{"formula": "Ba24O40RuV7", "sg": "I-4m2", "xc": "r2SCAN+U", "heat of formation [eV atom⁻¹]": -2.87}
{"formula": "CuIrZr", "sg": "Cmcm", "xc": "r2SCAN meta-GGA", "heat of formation [eV atom⁻¹]": -0.65}
{"formula": "CdClHgP", "sg": "Pmma", "xc": "r2SCAN+rVV10", "heat of formation [eV atom⁻¹]": -0.55}
{"formula": "LaO9V3", "sg": "C2221", "xc": "r2SCAN meta-GGA", "heat of formation [eV atom⁻¹]": -2.82}
{"formula": "AlCr7Nd8O24", "sg": "P-1", "xc": "r2SCAN+U", "heat of formation [eV atom⁻¹]": -3.22}
{"formula": "C4NbTi3", "sg": "Cmmm", "xc": "r2SCAN+rVV10", "heat of formation [eV atom⁻¹]": -0.96}
{"formula": "InNi31", "sg": "I4/mmm", "xc": "r2SCAN meta-GGA", "heat of formation [eV atom⁻¹]": 0.01}
{"formula": "Cu15Ge8LiS32Zn8", "sg": "P-4", "xc": "r2SCANh", "heat of formation [eV atom⁻¹]": -0.63}